Calculated properties

formula	case	method	remark	result
amorphous In-Zn oxide (In:Zn = 1:3)	Zn atom (bonded to 3 O; to 4 O without the defect; 2.96 Å from the defect) at interstitial H (charge -1; as H on metal; nearest metals Zn at 1.6 Å, Zn at 1.9 Å, In at 2.2 Å, Zn at 3.0 Å and Zn at 3.1 Å)	HSE06 on r2SCAN geometries	such values missed their lab check; a learned potential made the glass; usually not the lowest form at this charge	QCC C_Q for Zn-67 52.0 MHz
amorphous InGaZnO4 of low density (5.24 g/cm³)	Zn atom (bonded to 4 O; 3.02 Å from the defect) at an O vacancy with one H 2.1 Å away (charge -1; as H on metal; the missing O was bonded to 2 Ga and 1 Zn; the metals nearest to the vacant site are Ga at 1.4 Å, Ga at 1.4 Å, Zn at 1.9 Å, Ga at 3.8 Å and In at 3.8 Å)	LAK on r2SCAN geometries	such values missed their lab check; a learned potential made the glass; metals trap two of the electrons, and in HSE06 such forms are almost never as stable as charge +1; the sign means little, as η is near 1	QCC C_Q for Zn-67 24.3 MHz
amorphous GaZnO_x (Ga/Zn = 1/2)	Zn atom (bonded to 3 O at 1.86 to 1.93 Å), melt-quench model no. 5, without defects	LAK on r2SCAN geometries	such values missed their lab check; a learned potential made the glass	QCC C_Q for Zn-67 57.6 MHz
amorphous GaZnO_x (Ga/Zn = 2/1)	Zn atom (with a share of the trapped electrons; neighbours O at 2.06, 2.09 and 2.10 Å; nearest metal Ga at 2.41 Å; 1.31 Å from the defect) at an O vacancy (charge 0; the missing O was bonded to 2 Ga and 1 Zn; nearest metals Zn at 1.3 Å, Ga at 1.6 Å, Ga at 2.8 Å, Ga at 3.2 Å and Ga at 3.5 Å)	LAK on r2SCAN geometries	such values missed their lab check; a learned potential made the glass; includes a lasting rearrangement of the glass	QCC C_Q for Zn-67 -19.0 MHz; asymmetry parameter η of the electric field gradient tensor 0.36
amorphous InZnO_x (In/Zn = 1/5)	Zn atom (bonded to 4 O at 1.91 to 2.02 Å), melt-quench model no. 4, without defects	r2SCAN with semicore states	such values missed their lab check; a learned potential made the glass	QCC C_Q for Zn-67 -21.8 MHz
amorphous InZnO_x (In/Zn = 1/2)	Zn atom (bonded to 5 O at 1.95 to 2.45 Å), melt-quench model no. 6, without defects	LAK on r2SCAN geometries	such values missed their lab check; a learned potential made the glass	QCC C_Q for Zn-67 -22.7 MHz
a-In–Ga–Zn–O with cation ratio In:Ga:Zn = 1:3:6	Zn atom (bonded to 4 O; 3.39 Å from the defect) at an O vacancy with one H 2.9 Å away (charge -1; as H on metal; the missing O was bonded to 1 Ga and 3 Zn; the metals nearest to the vacant site are Zn at 1.7 Å, Ga at 1.7 Å, Zn at 1.7 Å, Zn at 2.6 Å and Zn at 2.9 Å)	HSE06 on r2SCAN geometries	such values missed their lab check; a learned potential made the glass; metals trap two of the electrons, and in HSE06 such forms are almost never as stable as charge +1	QCC C_Q for Zn-67 16.3 MHz
amorphous GaZnO_x (Ga/Zn = 5/1)	Zn atom (bonded to 5 O; 3.69 Å from the defect) at interstitial H (charge -1; as H on metal; nearest metals Zn at 1.6 Å, Ga at 1.7 Å, Ga at 3.0 Å, Ga at 3.1 Å and Ga at 3.6 Å)	r²SCAN	such values missed their lab check; a learned potential made the glass; usually not the lowest form at this charge	QCC C_Q for Zn-67 18.0 MHz; asymmetry parameter η of the electric field gradient tensor 0.58
amorphous In-Ga-Zn oxide (In:Ga:Zn = 1:4:1)	Zn atom (bonded to 4 O at 1.94 to 2.17 Å), defect-free, quenched sample 4	LAK on r2SCAN geometries	such values missed their lab check; a learned potential made the glass	QCC C_Q for Zn-67 21.2 MHz
a-In–Ga–Zn–O with cation ratio In:Ga:Zn = 1:3:2	Zn atom (bonded to 4 O at 1.94 to 2.14 Å), melt-quench model no. 8, without defects	LAK on r2SCAN geometries	such values missed their lab check; a learned potential made the glass	QCC C_Q for Zn-67 25.0 MHz
amorphous GaZnO_x (Ga/Zn = 1/5)	Zn atom (bonded to 3 O; to 4 O without the defect; 1.68 Å from the defect) at an O vacancy (charge 0; the missing O was bonded to 4 Zn; nearest metals Zn at 1.6 Å, Zn at 1.7 Å, Zn at 1.7 Å, Zn at 2.0 Å and Zn at 3.1 Å)	r²SCAN	such values missed their lab check; a learned potential made the glass; the sign means little, as η is near 1	QCC C_Q for Zn-67 -16.7 MHz; asymmetry parameter η of the electric field gradient tensor 0.91